With r²SCAN+rVV10 shifted to the HSE06 gap, we obtain for Bi2S5Te (space group Cmcm, no. 63) a calculated absorption threshold measured from the band-gap energy of 0.24 eV, an energy at which direct absorption first reaches 10 per micrometre of 0.98 eV and an ideal solar cell efficiency η (thickness L = 0.5 μm, direct absorption) of 19.1 %.
With r²SCAN+rVV10 shifted to the HSE06 gap, we obtain for K2InNpBr8 (space group P2/m) a calculated absorption threshold measured from the band-gap energy of 0.25 eV, an energy at which direct absorption first reaches 10 per micrometre of 4.58 eV, an α_direct at λ = 589 nm of 0.00 per μm and an ideal solar cell efficiency η (thickness L = 0.5 μm, direct absorption) of 10.5 %.